Simulation summary

| Formula | Space group | Case | Method | Remark | Result |
|---|---|---|---|---|---|
| diamond (C) | - | Sc$_{\mathrm{C}}$, charge 0, spin 1/2, about Cs symmetry, nucleus: C with 4 C at 1.46 to 1.56 Å, 1.46 Å from the atom with the most spin, mean of 2 alike | PBEsol on HSE06 geometries | - | ¹³C isotropic hyperfine parameter a$_{iso}$ -2.24 MHz; dipolar ¹³C hyperfine coupling constant T (A∥ = a$_{iso}$ + 2T) 1.02 MHz; site spin magnetisation (Voronoi-cell integration) 0.003 electrons |
| TiSi$_{2}$ | #63 | vacancy-mediated migration of lanthanum, substituting for Si, with an Si vacancy partner, cell setting a < c < b | optB86b-vdW on r2SCAN geometries | the same calculation in r2SCAN missed its lab check | E$_{a}$ for diffusion at constant c$_{v}$ -0.09 eV |
| tetragonal rutile SnO$_{2}$ | - | Cr$_{\mathrm{Sn}}$, charge -1, spin 3/2, about D2h symmetry, nucleus: Sn with 6 O at 2.03 to 2.09 Å, 3.68 Å from the atom with the most spin, mean of 4 alike | HSE | the isotropic part lacks core polarization | tin-119 hyperfine tensor eigenvalue with the smallest absolute value -22.5 MHz; ¹¹⁹Sn HFC tensor principal value (second largest in magnitude) -23.0 MHz; largest-magnitude ¹¹⁹Sn A-tensor principal component -25.5 MHz |
| reaction TeH(NiPr$_{2}$)(g) + e⁻ → TeH⁺(g) + NiPr$_{2}$(g) + 2e⁻ | - | - | ωB97M-V//ωB97X-D3(BJ) | not checked against measurements | thermochemical onset at 0 K 10.64 eV |
| OSG network (SiCOH) of composition Si$_{30}$C$_{10}$O$_{55}$H$_{30}$ with a third as many CH3 groups as silicon atoms | - | reaction Si-CH3 + CH3OH → Si-OCH3 + CH4 of one molecule with one Si-CH3 bond, at one 1.83 Å Si–C linkage selected for a low-energy saddle point, target Si bonded to 3 O and 1 C, leaving C to 3 H and 1 Si, with Si–C–X angles of 108°, 112° and 113° | rev-vdW-DF2 on r2SCAN+rVV10 geometries | barely checked against measurements; the glass is a bond-switching model; probably about 0.2 eV too low, to judge by coupled cluster on molecules | barrier height ΔE‡ relative to the infinitely separated molecule and glass 1.35 eV; ΔE‡ relative to the molecule's lowest minimum beside the bond 1.82 eV |
| individual Sb atom on the (100) surface of Mo | - | - | transition-state theory on RPBE with PBEsol's prefactor | the same calculation in r2SCAN+rVV10 missed its lab check on barriers; probably depends on the cell's size; the prefactor is assumed, and may be tenfold off | rate per path of the adatom exchange mechanism with a surface-layer atom at 25 °C 2.8e-14 s⁻¹; rate per path of the adatom exchange mechanism with a surface-layer atom at 100 °C 5e-09 s⁻¹; rate per path of the adatom exchange mechanism with a surface-layer atom at 250 °C 0.0049 s⁻¹; rate per path of the adatom exchange mechanism with a surface-layer atom at 400 °C 10 s⁻¹ |
| cubic Sc$_{2}$O$_{3}$ | - | Mg$_{\mathrm{Sc}}$–Zr$_{\mathrm{Sc}}$ center, charge-state-specific ground-state geometry | DD-r2SCAN | the pair may not be bound; not checked against measurements | P$_{min}$ (q = -2, E$_{F}$ at VBM), lowest principal value of the elastic dipole tensor P$_{ij}$ (P > 0 for expansion) 4.3 eV; middle of the three eigenvalues of the elastic dipole P, charge state q = -2, Fermi level pinned at the VBM, P > 0 for expansion 6.8 eV; P$_{max}$(q = -2, E$_{F}$ = E$_{VBM}$), largest eigenvalue of the elastic dipole tensor (positive = expansion) 8.0 eV |
| h-BN | #194 | Si$_{\mathrm{B}}$–V$_{\mathrm{B}}$ center, at the measured lattice, charge -3, spin 1/2, about C1 symmetry, nucleus: Si with 3 N at 1.69 to 1.80 Å, part of the defect and with the most spin | PBEsol on HSE06 geometries | - | site spin magnetisation (Voronoi-cell integration) 0.504 electrons |
| second transition state in the aqueous cleavage of the P-O bond of PO(OH)2-OPO(OH)2 (a cluster model of phosphosilicate glass) by H3PO4 | - | 3 further explicit waters, etchant at 1 mol/L, associative path; at this point: P-O breaks and H transfer | ωB97M-V/SMD//B3LYP-D4 | - | Wiberg bond order (WBO) of the phosphorus–oxygen bond to the leaving group 0.31; IAO atomic charge at the P centre 2.25 e; IAO charge on the leaving O -1.02 e |
| wurtzite GaN | P63mc | Ca on Ga's site next to F on N's site, charge 0, spin 1/2, about C1 symmetry, nucleus: N with 4 Ga at 1.95 to 1.96 Å, 1.96 Å from the atom with the most spin | HSE | this charge is never the stable one | ¹⁴N isotropic hyperfine coupling constant 18.9 MHz; ¹⁴N anisotropic hyperfine constant b (A∥ = a + 2b) 2.18 MHz; e²Qq/h (¹⁴N) 0.10 MHz; asymmetry parameter η 0.76; site spin magnetisation (Voronoi-cell integration) 0.046 electrons; s-projected spin magnetization within the atom's PAW sphere 0.006 electrons |
| m-ZrO$_{2}$ (space group P21/c) with substitutional Al at 3.12% of cation sites and Cl at 1.56% of anion sites | - | zero stress, one Zr$_{31}$AlO$_{63}$Cl special quasirandom structure (SQS) | GGA-PBEsol | not checked against measurements | total energy difference with respect to the polar Pca2_1 polymorph -49.7 meV per formula unit |
| Al_4/β-Si$_{3}$N$_{4}$(10$\bar{1}$0), NH$_{2}$ density 4.5 nm⁻², NH density 4.5 nm⁻² | - | most favorable lying-down configuration | r2SCAN+rVV10 | may include a change of the surface itself | min. d(Al–Al), intracluster 2.51 Å; nearest-neighbour distance to surface N 2.02 Å; Bader charge transfer from the cluster to the support (positive when the cluster loses electrons) 0.36 e; net Hirshfeld spin moment of the cluster 0.0 Bohr magnetons; cluster–support adhesion energy, E$_{adh}$ (gas-phase cluster fixed in the adsorbed geometry as reference, positive for binding) 3.41 eV |
| Mo3Al | Pm-3n | C migration by the interstitial mechanism, at the highest saddle for diffusion in three dimensions, C next to 3 Mo and 2 Al | r²SCAN | - | Bader charge on C -1.76 e; QTAIM atomic basin volume of C 11.1 Å^3 |
| the gas-phase dissociative electron attachment e⁻ + La(NH2)(NMe2)2 → La(NMe2)2⁻ + NH2 | - | - | ωB97M-V//ωB97X-D3(BJ) | not checked against measurements | thermochemical onset at 0 K 3.47 eV |
| mono-H-terminated Ge(111), one H per top-layer Ge | - | etch step (*Ge)Si(OH)3 + H(g) → *Ge• + SiH(OH)3(g) (H• breaking the last Si-Ge back bond, from the Si side), periodic surface cell, 1.25 nm² in area | rev-vdW-DF2//r2SCAN+rVV10 | r2SCAN+rVV10 missed its lab check on barriers; no saddle was found; semilocal DFT tends to lower or remove radicals' barriers | overall activation barrier including product desorption (maximum energy increase from any state to a subsequent one) 0.24 eV |
| ZrSiO4 | I41/amd | N on O's site, charge +2, spin 1/2, about C1 symmetry, nucleus: Zr with 8 O at 2.04 to 2.53 Å, 3.43 Å from the atom with the most spin | r2SCAN on HSE06 geometries | a lower, rearranged state exists; the isotropic part is numerically unsure by about 3 MHz; the isotropic part lacks core polarization; in a test radical the isotropic part was over 25% off the all-electron value | isotropic hyperfine parameter a for zirconium-91 -3.40 MHz |
| SiH$_{2}$I$_{2}$* → SiHI$_{2}$* + H* step on Si-terminated TaSi$_{2}$(10$\bar{1}$2) at a CH$_{3}$O precoverage of 7.9 nm⁻² | - | slab area 1.53 × 10⁻¹⁴ cm² per cell | optB88-vdW//rev-vdW-DF2 | the same calculation in rev-vdW-DF2 missed its lab check on clean surfaces' barriers; the surface itself rearranges; the layer rearranges into a lower form than its reference; an adsorbed state may be short-lived; it may split as it lands; the layer has a lower arrangement that the search missed; counts from the reactant's rearranged layer; the top may be too high, as its layer is in a higher form than the reactant's; the search may have missed a lower arrangement of the layer; may include a further rebuilding of the surface | transition-state energy relative to the adsorbed reactant 1.50 eV |
| InP | - | C$_{\mathrm{i}}$, defect charge +2, concentration 1e20 cm⁻³, carrier-phonon scattering not included | PBEsol (partly with r2SCAN force constants) + T-matrix and Boltzmann transport | the same calculation in r2SCAN missed its lab check on dopants that give free carriers; the defect's scattering is probably a little low; from a small supercell, whose images affect the defect strongly | relative reduction in κ$_{ph}$ (300 K) 76 %; additional thermal resistivity at 300 K 62 m K/kW |
| Se vacancy plus one Cl atom near the interface of amorphous HfO$_{2}$ on monolayer WSe$_{2}$ | - | within 1L WSe$_{2}$, 1.6 Å away from interface no. 1 | HSE06+D3(BJ) | one site in one model; this method missed its lab check | isotropic HFCC (183W) of the atom with the largest spin population, charge state 0 -2.0 MHz |
| H adatom on Al/Co-terminated CoAl(110) pre-dosed with PF$_{3}$ at 3.3 nm⁻² | - | slab area 0.91 × 10⁻¹⁴ cm² per cell | r2SCAN+rVV10//rev-vdW-DF2 | the same calculation in rev-vdW-DF2 missed its lab check on clean surfaces; the slab's lower magnetic state isn't used | E$_{f}$ [reference species: H$_{2}$(g)] -0.86 eV; coverage-induced change in adsorption energy from the clean surface (positive if weaker) -0.01 eV |
| aqueous conversion of [Hg(C2H4NO2)(OH)(H2O)] (distorted seesaw, singlet, ligand bound by 1 amine N and 1 carboxyl O) to [Hg(C2H4NO2)(OH)(H2O)2] (seesaw, singlet, ligand bound by 1 amine N) | - | balanced by liquid water; ligand, in any protonation state: glycinate | PBE0-D3(BJ)/SMD//B3LYP-D4 with no outer waters | not checked against measurements | standard Gibbs energy change at 25 °C 20.0 kJ/mol |
| amorphous In-Ga-Zn oxide (In:Ga:Zn = 3:2:1) | - | O atom (neighbours Ga at 1.91 Å (which has 4 O), In at 2.15 Å (4 O), In at 2.15 Å (6 O), Zn at 2.18 Å (5 O); 3.19 Å from the defect) at an O vacancy with one H 3.1 Å away (charge 0; as H on metal; the missing O was bonded to 2 In and 2 Ga; the metals nearest to the vacant site are Zn at 2.2 Å, In at 2.2 Å, In at 2.3 Å, In at 2.5 Å and Ga at 3.6 Å) | LAK on r2SCAN geometries | not checked against measurements; a learned potential made the glass; it may ionize in a larger cell; this form is never the stable one in HSE06 | isotropic hyperfine interaction constant of the ¹⁷O nucleus -68.2 MHz; ¹⁷O hyperfine principal value (smallest in magnitude) -61.1 MHz; principal value of A(¹⁷O) with the second-largest magnitude -61.2 MHz; largest-magnitude principal component of the oxygen-17 hyperfine interaction -82.2 MHz |
| the aqueous oxidation of the Si-Si bond of SiF-Si at a corner of a ten-atom cage cut from silicon and capped with H, as on a (111) face (a cluster model of silicon) by HO2⁻ | - | 3 further explicit waters, etchant at 1 mol/L, multistep oxidation | ωB97M-V/SMD//B3LYP-D4 | this method missed its lab check; no saddle was found, so a constrained structure stands in for it | electronic energy change from the separated reactants to the first transition state (forming the Si-O bond) -22.0 kJ/mol |
| unmodified copper (100) | - | ordered monolayer of the thiol C6H5F9S (R-SH → RS* + ½ H2, R = 1H,1H,2H,2H-perfluorohexyl), coverage 2.63 molecules nm⁻², 1 per surface cell | rev-vdW-DF2 | not checked against measurements | work function of the unfunctionalized surface 4.81 eV |
| Cl at the Σ13 (31$\bar{4}$0)[0001] symmetric tilt grain boundary in hcp Ru | - | ground-state interstitial site, Γ = 1/0.83 atoms/nm² | r²SCAN | this method missed its lab check | solute binding energy relative to a substitutional site in bulk Ru, negative if bound -1.04 eV |
| *CH$_{3}$CH$_{2}$I → *CH$_{2}$CH$_{2}$I + *H on CH$_{2}$CHCH$_{2}$*-precovered Ir(111), 2.9 CH$_{2}$CHCH$_{2}$* nm⁻² | - | slab area 1.03 × 10⁻¹⁴ cm² per cell | harmonic transition-state theory on rev-vdW-DF2 | this method missed its lab check on clean surfaces' barriers; the layer rearranges into a higher form than its reference, and a lower one may exist; further bonds break past the saddle | log10(k$_{f}$/s⁻¹) at 200 °C 10.6; log10(k$_{f}$/s⁻¹) at 300 °C 11.0; log10(k$_{f}$/s⁻¹) at 400 °C 11.3; log10 of the site-normalized backward rate constant in s⁻¹ at unit coverages, 300 °C 11.5 |
| monoclinic HfO$_{2}$ | - | Al$_{\mathrm{Hf}}$–Cu$_{\mathrm{i}}$ center, charge -1, spin 1/2, about C1 symmetry, nucleus: Hf with 7 O at 2.04 to 2.27 Å, 4.53 Å from the atom with the most spin | r2SCAN on HSE06 geometries | hardly checked against measurements for such a metal; this charge is never the stable one; the orbital term is left out, and may be large; the isotropic part lacks core polarization | isotropic hyperfine coupling constant of ¹⁷⁷Hf 34.6 MHz; axial part (A∥ − A$_{iso}$)/2 of the ¹⁷⁷Hf hyperfine tensor 0.88 MHz |
| reaction Al(CH3CH(CH2)CH3)3Cl* + Ni(tmeda)Cl* → Ni(CH3CH(CH2)CH3)(tmeda)Cl* + Al(CH3CH(CH2)CH3)2Cl* on Al-terminated Ni2Al3(10-11) | - | tmeda: tetramethylethylenediamine | optB88-vdW//rev-vdW-DF2 | this method puts whole depositions too far uphill | reaction energy at infinite separation of the adsorbed species 2.72 eV |
| NbB2 | P6/mmm | added Al atom, having taken the site of one B, which it pushed off | r²SCAN | - | Al magnetic moment 0 Bohr magnetons; trace of the relaxation volume tensor 21.0 Å^3; nearest Al–B separation 2.00 Å; nearest Al–Nb separation 2.60 Å |
| dissociation step Al(CH$_{3}$)$_{3}$(a) → Al(CH$_{3}$)$_{2}$(a) + CH$_{3}$(a) on the Al-terminated Al$_{3}$Ti(110) slab with extra Al preadsorbed at an areal density of 17.1 nm⁻² | - | slab area 1.4 × 10⁻¹⁴ cm² per cell | RPBE//rev-vdW-DF2 | the surface itself rearranges | reverse E$_{a}$ relative to isolated adsorbed products 0.35 eV; transition-state level on the energy profile, with the gas-phase reactant as zero 0.25 eV |
| amorphous ternary oxide containing gallium and zinc in a mole ratio of 2 to 1 | - | Ga atom (bonded to 5 O at 1.84 to 2.05 Å), defect-free, melt-quenched sample 5 | LAK on r2SCAN geometries | such values missed their lab check; a learned potential made the glass | C_Q(⁷¹Ga) -20.9 MHz |
| amorphous ternary oxide containing indium and gallium in a mole ratio of 1 to 5 | - | Ga atom (bonded to 4 O; 2.31 Å from the defect) at interstitial H (charge -1; as a hydroxyl; nearest metals Ga at 2.3 Å, Ga at 2.5 Å, Ga at 2.6 Å, Ga at 2.7 Å and Ga at 2.7 Å) | HSE06 on r2SCAN geometries | such values missed their lab check; a learned potential made the glass; metals trap two of the electrons, and in HSE06 such forms are almost never as stable as charge +1; includes a lasting rearrangement of the glass | C_Q(⁷¹Ga) -23.3 MHz |